Calculated properties

GGA-PBEsol gives W$_{\mathrm{V}}$ in IrMoV$_{2}$ in #225 (1-in-16 replacement) a density of states within about 0.4 eV of the Fermi level of 1.137 states/eV per atom.
DFT-LDA gives Ti3AlCN in P-3m1 a density of states within about 0.4 eV of the Fermi level of 0.419 states/eV per atom.
HSE predicts that Cu$_{2}$Co$_{3}$ in #8 (remark: doubtful: the run may have ended in a false, metastable or unconverged electronic or spin state) has a density of states within about 0.4 eV of the Fermi level of 0.296 states/eV per atom, a spin polarisation near the Fermi level of -31.76 % and a largest spin moment on one atom of 2.110 μB.
optB88-vdW gives ordered Sn$_{0.5}$Si$_{0.3}$Ge$_{0.2}$ in #8 a density of states within about 0.4 eV of the Fermi level of 0.098 states/eV per atom.
r²SCAN gives Zn substituting for Al (8-fold site) in NbCo2Al3 in P4/mmm (1 in 12) a density of states within about 0.4 eV of the Fermi level of 0.452 states/eV per atom.
HISS gives ordered Zr$_{1.5}$Ti$_{0.5}$B in #8 a density of states within about 0.4 eV of the Fermi level of 0.503 states/eV per atom and an energy of mixing from Zr2B and Ti2B in the C2/m structure of 50.31 meV/atom.
OFR2 predicts that Hf substituting for Mo in V2MoCr in Fm-3m (1 in 8) has a density of states within about 0.4 eV of the Fermi level of 1.101 states/eV per atom.
r²SCAN+D3(BJ)+SOC predicts that Nb$_{3}$S$_{4}$ in #176 has a density of states within about 0.4 eV of the Fermi level of 0.401 states/eV per atom.
r²SCAN+SOC predicts that Cd$_{\mathrm{Ag}}$ in Al$_{7}$Ag in #225 (1-in-4 replacement) (remark: doubtful) has a density of states within about 0.4 eV of the Fermi level of 0.316 states/eV per atom.
mBEEF predicts that Ni$_{3}$Sr$_{2}$ in #64 has a density of states within about 0.4 eV of the Fermi level of 0.739 states/eV per atom.
GGA-PBEsol predicts that Nb$_{\mathrm{Al}}$ (next to 8 Al and 4 Ti) in r-Al$_{2}$Ti (1-in-16 replacement) has a density of states within about 0.4 eV of the Fermi level of 0.522 states/eV per atom.
HISS gives P$_{\mathrm{As}}$ in CuGeAsS in #160 (P doping level: 6.25%) a density of states within about 0.4 eV of the Fermi level of 0.005 states/eV per atom.